First-principles data

Cu<sub>7</sub>MgGe<sub>8</sub>O<sub>24</sub> (space group P2/m) by DFT (r2SCAN) → K<sub>0</sub> 46 GPa
MoTc<sub>4</sub>Si<sub>3</sub> (space group C2/m), (1 1 0) facet by DFT (r2SCAN) → workfunction 4.81 eV
TaMo2S6 (space group Cmcm) by DFT (r2SCAN) → cell volume per atom 19.2 Å^3/atom
CaFe<sub>3</sub>NiP<sub>12</sub> (space group R-3) by DFT (r2SCAN) → magnetic moment 0.00 μB/atom
Si<sub>3</sub>F<sub>10</sub> (space group P1) by the Bethe-Salpeter equation (on r2SCAN's bands) → BSE binding energy of the lowest singlet exciton 2.019 eV, first bright exciton energy above S<sub>1</sub> 0.000 meV, splitting between the lowest singlet and the first non-dark singlet 0.000 meV, first bright exciton's total oscillator strength 0.96 per nm³, first bright exciton's oscillator strength in its most strongly absorbed polarisation 2.9 per nm³, E(S<sub>1</sub>) − E(T<sub>1</sub>) 401.3 meV
Ca4GaSn3 (space group Pmm2) by DFT (r2SCAN) → formation energy per atom -0.72 eV/atom
Li<sub>2</sub>ThAs<sub>2</sub> (space group P-3m1) by DFT (r2SCAN) → calculated density 5.87 g/cm3, energy relative to competing phases -45 meV/atom, cohesive energy 4.18 eV/atom
LiGaO<sub>2</sub> (lithium gallate) (space group P2<sub>1</sub>2<sub>1</sub>2<sub>1</sub>), wavelength: 193, thickness: 1200, diameter: 40, bias: 3, gap: HSE06, bands: semilocal by HSE06, with r2SCAN's spin-orbit correction → computed band gap energy E<sub>g</sub> of the photodiode material 5.06 eV